Relaxed structures from a DFT study of one Hf atom on free-standing monolayer GaSe with one Se vacancy in the upper face

They can include metastable forms and reference structures, such as a clean host or a free molecule. Learned potentials proposed many of the starting structures, and made any amorphous part.

A slab (Ga32HfSe31, net moment 2 μB), relaxed in r2SCAN+rVV10:
64
Lattice="15.0029 0 0 -7.5014 12.9929 0 0 0 19" pbc="T T F"
Se -1.879 3.318 6.933
Se 1.876 3.319 6.932
Se -3.668 12.927 6.874
Se 3.663 12.927 6.873
Se 7.5 12.976 6.915
Se -1.882 9.719 7.048
Se 1.878 9.719 7.048
Se -0.002 12.976 7.041
Se 5.628 3.259 7.077
Se 9.371 3.259 7.078
Se -0.002 6.49 7.096
Se 3.777 6.519 7.12
Se 7.5 6.522 7.097
Se 11.222 6.519 7.119
Se 5.693 9.794 7.212
Se 9.306 9.794 7.212
Ga 1.946 1.084 7.926
Ga 13.053 1.082 7.925
Ga 5.601 1.051 8.158
Ga 9.399 1.051 8.158
Ga -0.001 4.298 8.19
Ga 3.718 4.318 8.192
Ga 11.282 4.318 8.192
Ga 7.499 4.357 8.238
Ga -1.88 7.584 8.241
Ga 1.876 7.584 8.241
Ga -3.737 10.842 8.21
Ga -0.002 10.802 8.196
Ga 3.734 10.841 8.209
Ga 5.649 7.607 8.298
Ga 9.35 7.606 8.298
Ga 7.5 10.995 8.49
Ga 1.848 0.876 10.316
Ga 13.152 0.874 10.315
Ga 5.609 1.053 10.593
Ga 9.391 1.053 10.594
Ga -0.001 4.342 10.648
Ga 3.747 4.268 10.64
Ga 11.252 4.269 10.64
Ga -3.755 10.818 10.65
Ga -0.001 10.793 10.63
Ga 3.752 10.818 10.649
Ga 7.499 4.362 10.669
Ga -1.886 7.578 10.667
Ga 1.883 7.578 10.667
Ga 5.651 7.611 10.724
Ga 9.348 7.611 10.724
Ga 7.5 11.401 11.022
Se 3.699 0.027 11.746
Se 11.301 0.027 11.747
Se -0.001 12.979 11.75
Se 5.622 3.21 11.786
Se 9.377 3.21 11.786
Se 3.734 6.435 11.811
Se 11.265 6.435 11.81
Se -0.002 6.49 11.812
Se -1.877 9.744 11.818
Se 1.873 9.744 11.819
Se -5.627 9.803 11.828
Se 5.623 9.803 11.828
Se -1.759 3.158 11.898
Se 1.756 3.158 11.899
Se 7.5 6.489 11.896
Hf -0.003 1.054 12.127

A slab (Ga32HfSe31, net moment 2 μB), relaxed in r2SCAN+rVV10:
64
Lattice="15.0029 0 0 -7.5014 12.9929 0 0 0 19" pbc="T T F"
Se -0.002 0.213 6.721
Se -5.513 9.702 6.879
Se 5.506 9.701 6.877
Se -0.003 6.494 7.145
Se 3.757 0 7.179
Se 7.498 0.007 7.162
Se 11.24 0 7.179
Se 1.887 3.263 7.181
Se 5.629 3.265 7.171
Se 9.368 3.265 7.171
Se 13.111 3.263 7.181
Se 3.759 6.507 7.243
Se 7.499 6.53 7.237
Se 11.237 6.507 7.244
Se -1.876 9.747 7.212
Se 1.868 9.747 7.21
Ga 7.497 10.927 7.545
Ga 1.8 1.049 8.3
Ga 13.197 1.048 8.299
Ga 5.629 1.094 8.325
Ga 9.368 1.094 8.325
Ga -0.002 4.335 8.326
Ga 7.499 4.33 8.347
Ga -1.847 7.571 8.347
Ga 1.84 7.571 8.347
Ga 5.626 7.693 8.305
Ga 9.372 7.693 8.306
Ga -3.805 10.821 8.296
Ga 3.797 10.82 8.294
Ga -0.004 10.852 8.346
Ga 3.75 4.314 8.356
Ga 11.247 4.313 8.356
Ga 7.498 11.451 9.841
Ga 1.586 0.698 10.793
Ga 13.41 0.695 10.793
Ga 5.642 1.104 10.753
Ga 9.354 1.103 10.753
Ga -0.003 4.25 10.753
Ga 3.721 4.253 10.777
Ga 7.499 4.339 10.777
Ga 11.277 4.251 10.776
Ga -1.84 7.543 10.773
Ga 1.835 7.543 10.773
Ga 5.636 7.683 10.769
Ga 9.361 7.681 10.771
Ga -3.769 10.82 10.765
Ga -0.004 10.842 10.771
Ga 3.761 10.82 10.764
Se 1.831 3.055 11.83
Se 13.167 3.054 11.829
Se 7.498 0.009 11.934
Se 5.633 3.256 11.948
Se 9.365 3.256 11.948
Se 3.765 6.501 11.875
Se 11.233 6.499 11.875
Se 7.498 6.56 11.892
Se -1.879 9.727 11.902
Se 1.872 9.727 11.901
Se -3.736 12.987 11.854
Se 3.728 12.985 11.855
Se -0.003 6.42 11.953
Se -5.647 9.879 12.104
Se 5.641 9.882 12.1
Hf 7.501 11.751 12.279

A slab (Ga32HfSe31), relaxed in r2SCAN+rVV10:
64
Lattice="15.0029 0 0 -7.5014 12.9929 0 0 0 19" pbc="T T F"
Se 0.102 0.057 6.678
Se -1.87 3.324 6.915
Se -5.559 9.712 6.914
Se 1.905 3.325 6.959
Se -3.749 6.497 7.046
Se 0.026 6.542 7.021
Se -1.825 9.747 7.019
Se -3.671 12.983 6.958
Se 7.57 0.013 7.141
Se 9.374 3.222 7.119
Se 5.644 3.26 7.055
Se 7.476 6.509 7.117
Se 3.794 6.552 7.139
Se 1.936 9.783 7.153
Se 5.649 9.81 7.167
Se 3.819 12.985 7.167
Ga 1.902 1.099 8.042
Ga 13.353 1.144 8.019
Ga 7.664 10.989 8.021
Ga 0.005 4.354 8.131
Ga -3.73 10.822 8.13
Ga 5.628 1.087 8.201
Ga 3.754 4.334 8.2
Ga 11.284 4.326 8.188
Ga -1.861 7.59 8.188
Ga 1.872 7.591 8.248
Ga 9.388 7.609 8.186
Ga 0.006 10.821 8.248
Ga 9.455 1.073 8.304
Ga 7.494 4.328 8.254
Ga 5.655 7.653 8.301
Ga 3.793 10.855 8.373
Ga 13.645 0.922 10.419
Ga 7.614 11.34 10.425
Ga 1.579 0.921 10.488
Ga 5.532 1.076 10.626
Ga -0.053 4.289 10.567
Ga 3.699 4.258 10.626
Ga 11.265 4.283 10.616
Ga -1.903 7.565 10.623
Ga 9.343 7.611 10.614
Ga -3.816 10.806 10.566
Ga 9.361 1.069 10.747
Ga 7.468 4.312 10.686
Ga 1.806 7.518 10.672
Ga 5.606 7.573 10.744
Ga -0.091 10.801 10.673
Ga 3.579 10.734 10.82
Se 1.786 3.115 11.679
Se 13.136 3.107 11.679
Se 9.26 9.818 11.679
Se -3.92 12.985 11.678
Se 5.578 3.222 11.822
Se 9.38 3.256 11.838
Se -0.062 6.423 11.793
Se 3.701 6.429 11.809
Se 7.508 6.498 11.838
Se 11.221 6.478 11.756
Se -1.974 9.731 11.794
Se -0.088 12.986 11.81
Se 1.706 9.649 11.893
Se 5.354 9.655 12.21
Se 3.529 12.805 12.217
Hf 6.022 12.145 12.322

A slab (Ga32HfSe31, net moment 2 μB), relaxed in r2SCAN+rVV10:
64
Lattice="15.0029 0 0 -7.5014 12.9929 0 0 0 19" pbc="T T F"
Se 0.625 0.352 6.151
Hf 6.341 12.331 7.411
Se 1.782 3.249 7.92
Se 5.588 3.228 7.905
Se 13.083 3.308 7.932
Se -0.015 6.531 7.935
Se -1.865 9.726 7.937
Se 1.867 9.746 7.928
Se 5.603 9.754 7.879
Se -3.812 12.921 7.932
Se 3.749 12.973 7.89
Se 7.483 0.005 7.969
Se 9.365 3.265 7.986
Se 3.745 6.488 7.967
Se 7.508 6.479 7.989
Se 11.232 6.489 8.047
Se 9.394 9.681 7.951
Ga 1.41 0.832 8.631
Ga 5.529 1.068 9.078
Ga 9.33 1.121 9.134
Ga 3.689 4.263 9.073
Ga 7.437 4.293 9.124
Ga -0.046 4.377 9.097
Ga 5.634 7.527 9.133
Ga -1.868 7.591 9.143
Ga 1.858 7.584 9.102
Ga -3.743 10.775 9.105
Ga -0.011 10.817 9.104
Ga 3.719 10.807 9.094
Ga 13.42 1.228 9.193
Ga 11.255 4.317 9.181
Ga 9.364 7.585 9.187
Ga 7.754 11.018 9.198
Ga 1.293 0.778 11.263
Ga 5.497 1.065 11.5
Ga 3.674 4.235 11.494
Ga -0.06 4.353 11.534
Ga 1.863 7.592 11.533
Ga -3.772 10.773 11.541
Ga -0.001 10.817 11.535
Ga 3.795 10.852 11.529
Ga 9.411 1.064 11.573
Ga 13.34 1.129 11.628
Ga 7.433 4.284 11.56
Ga 11.262 4.286 11.61
Ga -1.868 7.59 11.579
Ga 5.622 7.6 11.574
Ga 9.347 7.59 11.616
Ga 7.623 10.892 11.628
Se 3.469 0.009 12.468
Se 1.746 3.027 12.471
Se 7.449 0.002 12.648
Se 3.72 6.449 12.649
Se 11.367 0.016 12.681
Se 5.544 3.202 12.71
Se 9.339 3.225 12.718
Se 0.016 6.508 12.725
Se 7.461 6.463 12.721
Se 11.249 6.487 12.726
Se -1.866 9.762 12.729
Se 1.913 9.771 12.681
Se 5.676 9.806 12.706
Se -1.85 3.273 12.838
Se -5.592 9.738 12.849

A slab (Ga32HfSe31), relaxed in r2SCAN+rVV10:
64
Lattice="15.0029 0 0 -7.5014 12.9929 0 0 0 19" pbc="T T F"
Hf 5.705 11.95 6.339
Se -1.872 3.307 7.737
Se -5.576 9.726 7.741
Se 7.483 12.987 7.75
Se 9.357 3.252 7.824
Se -3.738 6.508 7.828
Se 7.492 6.482 7.827
Se 5.517 9.756 7.803
Se 3.704 12.889 7.794
Se 5.585 3.225 7.872
Se 0.016 6.486 7.862
Se 3.726 6.46 7.884
Se 1.84 9.724 7.865
Se -1.877 9.767 7.863
Se -0.044 12.99 7.882
Se 3.686 0.015 8.008
Se 1.854 3.187 8.004
Ga 9.27 1.137 9.03
Ga 13.041 1.206 9.029
Ga 7.463 4.311 9.004
Ga 11.267 4.338 8.964
Ga 5.616 7.459 9.034
Ga -1.858 7.591 9.008
Ga 9.387 7.595 8.967
Ga 7.566 10.703 9.037
Ga 5.606 1.092 9.106
Ga -0.046 4.34 9.076
Ga 3.746 4.307 9.105
Ga 1.856 7.57 9.056
Ga -3.765 10.786 9.08
Ga -0.017 10.817 9.055
Ga 3.65 10.772 9.116
Ga 1.909 1.105 9.32
Ga 7.451 4.304 11.436
Ga 11.267 4.347 11.397
Ga -1.83 7.606 11.441
Ga 9.395 7.592 11.4
Ga 0.911 0.54 11.491
Ga 5.54 1.052 11.539
Ga 9.477 1.081 11.472
Ga 13.492 1.237 11.499
Ga 3.679 4.265 11.538
Ga 0.016 4.355 11.52
Ga 1.91 7.62 11.489
Ga 5.673 7.666 11.476
Ga -3.718 10.833 11.522
Ga 0.055 10.837 11.489
Ga 3.844 10.881 11.535
Ga 7.818 11.079 11.509
Se 11.462 0.098 12.544
Se -3.737 6.507 12.534
Se 5.815 9.879 12.545
Se 7.559 0.019 12.6
Se 1.793 3.126 12.565
Se 9.381 3.27 12.55
Se 0.033 6.548 12.627
Se 3.793 6.531 12.6
Se 7.522 6.492 12.553
Se -1.811 9.746 12.627
Se -3.883 12.983 12.57
Se 5.612 3.24 12.658
Se -1.916 3.358 12.657
Se -5.55 9.662 12.661
Se 1.949 9.786 12.659

A slab (Ga32HfSe31), relaxed in r2SCAN+rVV10:
64
Lattice="15.0029 0 0 -7.5014 12.9929 0 0 0 19" pbc="T T F"
Se 7.499 12.753 6.84
Se -0.003 6.786 7.091
Se -5.549 9.64 7.098
Se 5.543 9.64 7.099
Se 5.585 3.248 7.237
Se 9.411 3.249 7.237
Se -3.704 6.492 7.216
Se 3.698 6.492 7.216
Se -1.898 9.85 7.249
Se 1.893 9.851 7.249
Se -3.748 12.98 7.228
Se 3.742 12.981 7.228
Se 7.499 0.071 7.317
Se 7.498 6.449 7.255
Se -1.727 3.321 7.614
Se 1.721 3.319 7.614
Ga 7.498 10.641 8.227
Ga 1.743 0.702 8.291
Ga 13.254 0.702 8.291
Ga 7.498 4.29 8.408
Ga 5.6 7.557 8.372
Ga 9.396 7.557 8.372
Ga -1.907 7.7 8.385
Ga 1.9 7.7 8.385
Ga -3.834 10.808 8.425
Ga 3.828 10.809 8.425
Ga -0.003 10.88 8.43
Ga 5.579 1.118 8.456
Ga 9.418 1.119 8.457
Ga 3.789 4.39 8.452
Ga 11.208 4.39 8.452
Ga -0.003 4.901 8.475
Hf -0.004 2.406 9.66
Ga 7.499 10.898 10.644
Ga 1.298 0.103 10.721
Ga 13.695 0.1 10.719
Ga 3.74 4.386 10.849
Ga 11.257 4.386 10.849
Ga 5.619 7.574 10.812
Ga 9.378 7.573 10.812
Ga -1.917 7.726 10.84
Ga 1.911 7.726 10.84
Ga 5.496 1.108 10.887
Ga 9.5 1.108 10.888
Ga 7.498 4.274 10.85
Ga -3.875 10.86 10.866
Ga -0.003 10.898 10.852
Ga 3.869 10.861 10.866
Ga -0.003 4.842 11.026
Se -1.721 3.246 11.652
Se 1.715 3.246 11.652
Se 7.498 6.455 11.938
Se 3.516 0.058 11.961
Se 7.498 0.069 11.973
Se 11.478 0.058 11.962
Se 5.574 3.264 12.042
Se 9.422 3.264 12.042
Se -3.719 6.536 12.004
Se 3.713 6.536 12.004
Se 5.693 9.687 11.976
Se 9.304 9.687 11.976
Se -1.922 9.867 11.992
Se 1.916 9.867 11.992
Se -0.003 6.873 12.16

A slab (Ga32HfSe31, net moment 2 μB), relaxed in r2SCAN+rVV10:
64
Lattice="15.0029 0 0 -7.5014 12.9929 0 0 0 19" pbc="T T F"
Se 7.5 12.26 6.154
Hf -0.002 1.323 7.412
Se -1.858 3.249 7.886
Se 1.855 3.249 7.887
Se -0.002 6.489 7.931
Se 7.5 6.524 7.91
Se -1.848 9.728 7.939
Se 1.844 9.728 7.939
Se -5.588 9.814 7.931
Se 5.585 9.814 7.931
Se -3.684 12.991 7.945
Se 3.68 12.991 7.945
Se 7.499 0.005 8.05
Se 5.643 3.236 7.992
Se 9.356 3.236 7.992
Se 3.758 6.493 7.972
Se 11.242 6.492 7.972
Ga 7.499 11.345 8.633
Ga 3.802 4.337 9.138
Ga 11.197 4.337 9.138
Ga -0.003 4.355 9.097
Ga 7.5 4.391 9.128
Ga -1.869 7.578 9.107
Ga 1.866 7.578 9.107
Ga 5.656 7.653 9.08
Ga 9.344 7.653 9.08
Ga -3.697 10.83 9.104
Ga -0.002 10.799 9.146
Ga 3.693 10.83 9.104
Ga 1.844 0.749 9.198
Ga 13.155 0.749 9.197
Ga 5.612 1.073 9.187
Ga 9.387 1.073 9.187
Ga 7.499 11.468 11.266
Ga -0.002 4.268 11.532
Ga -1.864 7.57 11.538
Ga 1.861 7.57 11.538
Ga 5.671 7.682 11.502
Ga 9.328 7.682 11.502
Ga -3.71 10.855 11.541
Ga 3.707 10.855 11.54
Ga 1.841 0.897 11.631
Ga 13.158 0.897 11.631
Ga 5.59 1.085 11.616
Ga 9.409 1.085 11.616
Ga 3.723 4.303 11.578
Ga 11.277 4.303 11.577
Ga 7.5 4.398 11.564
Ga -0.002 10.801 11.581
Se 5.762 9.96 12.473
Se 9.237 9.961 12.473
Se 1.838 3.144 12.696
Se 13.161 3.144 12.697
Se 5.629 3.281 12.723
Se 9.371 3.281 12.723
Se -0.002 6.438 12.685
Se 3.776 6.529 12.653
Se 11.223 6.529 12.652
Se 7.5 6.575 12.715
Se -1.881 9.712 12.73
Se 1.878 9.712 12.73
Se -0.002 12.986 12.729
Se -3.738 12.949 12.846
Se 3.734 12.949 12.845

A slab (Ga32HfSe31, net moment 2 μB), relaxed in r2SCAN+rVV10:
64
Lattice="15.0029 0 0 -7.5014 12.9929 0 0 0 19" pbc="T T F"
Se 1.811 3.313 6.916
Se -3.728 12.908 6.916
Se 5.593 3.23 7.027
Se -1.899 3.302 7.03
Se 9.36 3.26 7.046
Se -0.012 6.515 7.03
Se 3.737 6.486 6.993
Se 7.502 6.477 7.046
Se -5.597 9.701 7.033
Se -1.868 9.728 7.031
Se 1.895 9.758 6.974
Se -0.017 12.988 6.994
Se 11.274 0.064 7.087
Se 11.235 6.489 7.105
Se 5.69 9.731 7.083
Se 7.372 12.92 7.325
Ga 5.576 1.036 8.145
Ga 1.962 1.134 8.096
Ga 3.685 4.313 8.144
Ga 3.764 10.835 8.132
Ga 9.337 1.076 8.169
Ga 7.464 4.31 8.2
Ga 11.228 4.319 8.231
Ga -0.007 4.356 8.2
Ga 5.599 7.55 8.169
Ga -1.864 7.588 8.21
Ga 1.886 7.599 8.155
Ga 9.352 7.567 8.231
Ga -3.736 10.812 8.201
Ga 0.02 10.829 8.155
Ga 13.038 1.325 8.404
Ga 7.658 10.632 8.403
Hf 6.332 12.324 10.006
Ga 1.43 0.829 10.421
Ga 5.499 1.031 10.584
Ga 9.353 1.062 10.586
Ga 3.642 4.25 10.583
Ga 7.445 4.299 10.633
Ga -1.863 7.588 10.634
Ga 1.89 7.601 10.587
Ga 5.596 7.571 10.586
Ga 0.024 10.831 10.588
Ga 3.682 10.788 10.567
Ga 11.21 4.301 10.669
Ga 0.008 4.396 10.655
Ga 9.329 7.558 10.668
Ga -3.694 10.806 10.655
Ga 13.633 1.431 11.35
Ga 8.046 11.084 11.338
Se 5.626 9.803 11.639
Se 3.803 12.964 11.633
Se 1.766 3.092 11.7
Se 5.543 3.201 11.74
Se 3.719 6.452 11.738
Se -3.944 12.979 11.701
Se -0.056 12.99 11.739
Se 9.333 3.211 11.798
Se 7.447 6.478 11.797
Se 11.236 6.488 11.767
Se 0.038 6.556 11.784
Se 1.859 9.736 11.78
Se -1.808 9.751 11.784
Se -1.884 3.594 12.084
Se -5.337 9.567 12.083

A slab (Ga32HfSe31, net moment 2 μB), relaxed in r2SCAN+rVV10:
64
Lattice="15.0029 0 0 -7.5014 12.9929 0 0 0 19" pbc="T T F"
Se 7.314 12.886 6.721
Se 1.852 3.373 6.878
Se -3.658 12.914 6.881
Se 1.875 9.746 7.145
Se 7.484 0.005 7.244
Se 11.229 0.004 7.179
Se 5.595 3.231 7.237
Se 9.357 3.245 7.171
Se -1.881 3.256 7.179
Se -0.006 6.499 7.212
Se 3.745 6.481 7.243
Se 7.488 6.483 7.171
Se 11.244 6.494 7.163
Se -1.879 9.741 7.213
Se 5.618 9.725 7.18
Se 9.379 9.738 7.181
Ga 1.785 1.034 7.545
Ga 5.525 1.028 8.307
Ga 13.189 1.037 8.299
Ga 0.03 4.292 8.295
Ga 3.652 4.273 8.306
Ga 7.5 4.331 8.347
Ga 11.238 4.331 8.325
Ga -1.899 7.567 8.348
Ga 1.865 7.611 8.347
Ga 9.368 7.569 8.326
Ga 0.021 10.804 8.348
Ga 3.745 10.825 8.325
Ga -3.772 10.875 8.297
Ga 7.492 10.907 8.3
Ga 9.388 1.093 8.355
Ga 5.64 7.586 8.356
Ga 1.331 0.775 9.841
Ga 5.529 1.042 10.772
Ga 13.605 1.028 10.792
Ga 9.457 1.098 10.776
Ga 0.012 4.322 10.765
Ga 3.667 4.268 10.771
Ga 7.492 4.327 10.776
Ga 11.223 4.338 10.753
Ga -1.89 7.572 10.772
Ga 1.886 7.63 10.773
Ga 5.679 7.642 10.776
Ga 9.367 7.552 10.754
Ga -3.754 10.843 10.767
Ga 0.048 10.813 10.774
Ga 3.819 10.867 10.752
Ga 7.69 11.27 10.794
Se 11.439 0.061 11.828
Se 5.77 9.876 11.829
Se 7.49 0.013 11.876
Se 5.569 3.217 11.892
Se -1.881 3.267 11.854
Se 9.364 3.252 11.948
Se 0.014 6.505 11.903
Se 3.754 6.48 11.875
Se 7.497 6.484 11.948
Se 11.243 6.492 11.935
Se -5.614 9.732 11.856
Se -1.862 9.753 11.904
Se 1.941 9.783 11.953
Se 1.765 3.165 12.102
Se -3.877 12.94 12.104
Hf 1.076 0.62 12.279

A slab (Ga32HfSe31, net moment 2 μB), relaxed in r2SCAN+rVV10:
64
Lattice="15.0029 0 0 -7.5014 12.9929 0 0 0 19" pbc="T T F"
Se 1.876 3.335 7.008
Se -1.843 3.421 7.002
Se -5.544 9.653 6.963
Se 5.551 9.699 7.008
Se 3.617 12.876 7.001
Se -3.631 12.967 6.963
Se 7.536 0.016 7.149
Se 5.622 3.252 7.143
Se 3.726 6.51 7.111
Se 7.496 6.497 7.143
Se 11.255 6.457 7.149
Se -1.875 9.743 7.144
Se 9.402 3.233 7.215
Se -0.006 6.507 7.185
Se 1.862 9.743 7.185
Se -7.295 12.872 7.672
Hf 13.021 1.143 8.084
Ga -3.789 10.848 8.223
Ga 5.639 1.061 8.275
Ga 2.3 1.284 8.313
Ga 0.068 4.333 8.33
Ga 7.485 4.34 8.305
Ga 3.729 4.359 8.268
Ga -1.902 7.586 8.313
Ga 1.872 7.581 8.321
Ga 5.59 7.582 8.268
Ga 9.402 7.577 8.275
Ga 7.539 10.358 8.314
Ga -0.021 10.846 8.313
Ga 3.782 10.766 8.329
Ga 9.381 1.079 8.39
Ga 11.256 4.328 8.391
Ga 14.709 0.169 10.283
Ga 12.486 1.454 10.587
Ga 5.537 1.078 10.716
Ga 1.855 1.224 10.698
Ga 7.467 4.35 10.725
Ga 3.699 4.356 10.711
Ga -1.933 7.615 10.739
Ga 1.852 7.592 10.743
Ga 5.578 7.61 10.711
Ga 9.336 7.658 10.716
Ga 7.368 10.773 10.698
Ga -3.859 10.889 10.675
Ga -0.06 10.859 10.739
Ga 9.304 1.044 10.824
Ga -0.037 4.319 10.785
Ga 11.249 4.413 10.825
Ga 3.742 10.865 10.785
Se 5.58 3.26 11.848
Se 7.467 6.529 11.848
Se -1.966 9.797 11.844
Se 3.655 0.03 11.881
Se 7.391 0.005 11.935
Se 9.342 3.268 11.885
Se -0.046 6.526 11.874
Se 3.727 6.51 11.883
Se 11.192 6.589 11.935
Se 1.826 9.769 11.874
Se 9.303 9.811 11.881
Se -1.912 3.332 12.037
Se 1.866 3.323 11.957
Se 5.555 9.715 11.956
Se 3.661 12.983 12.037

A slab (Ga32HfSe31, net moment 2 μB), relaxed in r2SCAN+rVV10:
64
Lattice="15.0029 0 0 -7.5014 12.9929 0 0 0 19" pbc="T T F"
Se 1.922 3.216 6.557
Se -0.022 6.619 6.692
Se -5.516 9.583 6.676
Se 5.594 9.647 6.707
Se 7.603 12.811 6.655
Se -3.673 12.966 6.742
Se 5.698 3.216 6.823
Se 3.725 6.467 6.796
Se 1.895 9.804 6.785
Se 7.601 0.034 6.913
Se 7.555 6.418 6.851
Se -1.853 9.737 6.876
Se 11.378 0.012 6.976
Se 9.541 3.238 7.063
Se 11.328 6.336 7.051
Ga 1.899 1.059 7.804
Ga 7.574 10.596 7.84
Se -1.661 3.132 7.883
Ga 3.735 4.256 7.858
Ga 0.455 4.589 7.932
Ga 5.637 7.524 7.928
Ga 1.867 7.644 7.924
Ga -3.787 10.807 7.928
Ga 5.646 1.053 7.994
Ga 9.404 7.542 8.027
Ga 0.035 10.838 8.013
Ga 3.805 10.765 7.996
Ga 7.535 4.285 8.062
Ga -1.836 7.588 8.067
Ga 13.399 0.603 8.225
Ga 9.478 1.048 8.162
Ga 11.209 4.35 8.48
Ga 1.532 1.146 10.251
Ga 3.605 4.297 10.294
Ga 0.26 4.931 10.324
Ga 7.322 10.704 10.276
Ga 5.516 1.089 10.426
Ga 5.595 7.488 10.354
Ga 1.879 7.726 10.373
Ga 3.784 10.838 10.432
Ga -3.913 10.886 10.358
Ga -0.023 10.886 10.44
Hf -0.957 2.63 10.493
Ga 7.435 4.272 10.489
Ga 9.314 7.64 10.464
Ga -1.922 7.692 10.507
Ga 9.501 1.061 10.588
Ga 6.598 12.988 10.579
Ga 11.162 4.391 10.92
Se 3.453 0.085 11.449
Se 3.675 6.443 11.464
Se 7.451 0.034 11.606
Se 1.681 3.29 11.562
Se 5.458 3.254 11.557
Se 7.458 6.465 11.579
Se 5.568 9.578 11.553
Se 1.88 9.839 11.592
Se 9.233 9.834 11.555
Se -1.985 9.897 11.556
Se 4.029 12.965 11.556
Se -3.814 6.694 11.743
Se 0.037 6.805 11.719
Se 9.21 3.201 11.793
Se 12.747 3.369 12.443

A slab (Ga32HfSe31, net moment 2 μB), relaxed in r2SCAN+rVV10:
64
Lattice="15.0029 0 0 -7.5014 12.9929 0 0 0 19" pbc="T T F"
Se 3.523 12.789 6.946
Se 1.913 3.355 7.035
Se 9.444 3.212 7.134
Se -3.759 6.586 7.086
Se 0.027 6.689 7.114
Se 9.338 9.779 7.128
Se 3.712 0.044 7.201
Se 7.447 0.024 7.191
Se 5.656 3.262 7.155
Se -1.738 3.445 7.222
Se 3.76 6.522 7.158
Se 7.535 6.488 7.159
Se 5.621 9.742 7.165
Se -1.925 9.83 7.164
Se 1.853 9.761 7.171
Se 14.927 0.029 7.361
Ga 11.285 4.428 8.239
Ga 0.146 4.588 8.232
Ga 9.366 1.048 8.317
Ga 7.566 4.312 8.297
Ga 3.775 4.354 8.298
Ga 1.912 7.639 8.335
Ga 5.653 7.575 8.308
Ga 9.385 7.633 8.305
Ga -1.915 7.659 8.29
Ga -3.833 10.844 8.339
Ga -0.027 10.846 8.339
Ga 12.574 0.751 8.396
Ga 5.602 1.122 8.351
Ga 1.963 1.209 8.366
Ga 3.736 10.741 8.373
Ga 7.487 10.748 8.466
Hf -0.527 2.03 9.379
Ga 11.286 4.396 10.65
Ga 3.792 4.327 10.74
Ga 7.591 4.279 10.728
Ga 5.635 7.502 10.731
Ga -1.927 7.667 10.726
Ga 9.594 1.018 10.773
Ga 5.596 1.111 10.775
Ga 0.18 4.53 10.782
Ga 1.908 7.636 10.759
Ga 9.373 7.618 10.751
Ga 3.772 10.797 10.845
Ga -3.876 10.876 10.768
Ga -0.023 10.861 10.764
Ga 7.33 10.768 10.936
Ga 13.937 0.006 10.965
Ga 1.542 1.213 11.001
Se -1.733 3.164 11.477
Se 7.543 0.04 11.873
Se 3.583 0.083 11.856
Se 9.508 3.22 11.863
Se 5.681 3.269 11.907
Se 7.539 6.443 11.877
Se -3.734 6.516 11.901
Se 3.749 6.475 11.887
Se -0.023 6.629 11.902
Se -1.947 9.827 11.896
Se 1.834 9.767 11.938
Se 5.533 9.534 12.011
Se 9.321 9.754 11.981
Se 3.937 12.914 12.003
Se 1.958 3.43 12.054

A slab (Ga32HfSe31, net moment 2 μB), relaxed in r2SCAN+rVV10:
64
Lattice="15.0029 0 0 -7.5014 12.9929 0 0 0 19" pbc="T T F"
Se 2.006 3.409 6.911
Se 3.839 0.005 6.959
Se -1.72 3.348 7.125
Se 5.709 3.266 7.141
Se -3.735 6.477 7.119
Se 3.793 6.572 7.131
Se 0.031 6.654 7.058
Se 9.368 9.747 7.062
Se 1.862 9.777 7.137
Se 5.596 9.769 7.097
Se -0.001 12.985 7.119
Se 9.464 3.184 7.157
Se 7.539 6.503 7.159
Se -1.901 9.781 7.166
Se 3.819 12.947 7.677
Se 0.033 0.093 7.874
Ga 0.219 4.543 8.136
Ga 2.18 1.29 8.212
Ga 3.821 4.39 8.237
Ga -3.817 10.893 8.239
Ga 5.623 1.071 8.257
Ga 7.599 4.326 8.295
Ga 11.329 4.299 8.292
Ga -1.9 7.604 8.275
Ga 1.905 7.642 8.289
Ga 5.666 7.631 8.3
Ga 9.423 7.602 8.285
Ga -0.007 10.847 8.319
Ga 9.277 1.064 8.397
Ga 3.729 10.665 8.424
Ga 7.498 10.517 8.462
Hf -0.972 2.188 9.337
Ga 12.108 0.694 9.944
Ga 1.765 1.426 10.601
Ga 7.125 12.982 10.649
Ga 5.465 1.074 10.697
Ga 7.585 4.318 10.725
Ga 11.338 4.278 10.712
Ga 3.817 4.392 10.677
Ga 0.203 4.527 10.709
Ga -1.935 7.606 10.701
Ga 1.869 7.616 10.725
Ga 5.651 7.608 10.741
Ga 9.414 7.567 10.73
Ga -3.893 10.903 10.678
Ga 9.121 1.072 10.827
Ga -0.06 10.843 10.757
Ga 3.678 10.627 10.862
Ga 7.44 10.635 10.88
Se -1.644 3.217 11.684
Se 3.493 0.092 11.809
Se 5.659 3.254 11.824
Se -1.994 9.79 11.818
Se 9.45 3.239 11.934
Se -3.718 6.445 11.894
Se 3.759 6.529 11.855
Se 7.527 6.483 11.868
Se -0.028 6.588 11.881
Se 3.498 12.862 11.886
Se 1.985 3.447 11.964
Se 1.745 9.69 11.992
Se 9.402 9.689 11.956
Se -0.237 12.974 11.972
Se 5.569 9.641 12.089
